Simulation summary

| Formula | Space group | Case | Method | Remark | Result | expt. |
|---|---|---|---|---|---|---|
| NaLi2C3 | Imm2 | - | PBEsol | - | hole mass (harmonic mean over directions) 2.560 m_e; shear modulus (Hill average) 15.35 GPa; Young's modulus (Hill average) 39.57 GPa; highest zone-centre vibration of the computed cell 1904 cm⁻¹; energy of mixing from LiC and NaC in the Immm structure 41.20 meV/atom; Poisson's ratio (Hill average) 0.289 | - |
| ReAuO4 | No. 88 | - | PBEsol | doubtful | hole mass (harmonic mean over directions) 1.515 m_e | - |
| alpha-mercuric iodide | - | - | LDA | - | hole mass (harmonic mean over directions) 0.485 m_e | HgI2 (phase not stated): hole mass 1.025 m_e (in the basal plane, polaron mass, at 5 K or lower, cyclotron resonance) |
| ordered InTe0.5Se0.5 | No. 186 | isolated sheet, 2-layer | r2SCAN+D3(BJ) | - | hole mass (harmonic mean over directions) 2.426 m_e | - |
| Hf4ZrSe10 | C2/m | sheet, 2 layers | LDA | - | hole mass (harmonic mean over directions) 0.176 m_e | - |
| GaAlIn4P3As3 | No. 8 | - | TPSS | - | hole mass (harmonic mean over directions) 0.095 m_e; energy of mixing from In4Ga2P3As3 and In4Al2P3As3 in the Cm structure 0.469 meV/atom | - |
| ordered In0.5Ga0.5S | No. 160 | isolated sheet, 2-layer | PBE+D3(BJ) | - | hole mass (harmonic mean over directions) 3.587 m_e | - |
| NbTaLiNaO6 | No. 146 | - | AM05 | - | hole mass (harmonic mean over directions) 2.658 m_e; energy of mixing from NaLiNb2O6 and NaLiTa2O6 in the R3 structure 1.713 meV/atom | - |
| Na6SbPS8 | No. 81 | - | PBE | - | hole mass (harmonic mean over directions) 1.197 m_e; shear modulus (Hill average) 10.61 GPa; Young's modulus (Hill average) 27.45 GPa; highest zone-centre vibration of the computed cell 511.8 cm⁻¹; energy of mixing from Na3PS4 and Na3SbS4 in the P-421c structure 6.396 meV/atom; Poisson's ratio (Hill average) 0.294 | - |
| alpha-tin selenide | No. 62 | isolated sheet, 2-layer | GLLB-SC | doubtful | hole mass (harmonic mean over directions) 0.240 m_e | - |
| SnRbCsI6 | No. 216 | - | mBJ | doubtful | hole mass (harmonic mean over directions) 0.936 m_e | - |
| 1T-hafnium disulfide | - | isolated sheet, 2-layer | optB88-vdW | - | hole mass (harmonic mean over directions) 0.271 m_e | - |